Simulation summary

crystal; space group; method; DOS(E_F) (with SOC) [per eV per atom]
CeGdSi₂I₂; P3m1; r2SCAN+rVV10; 0.39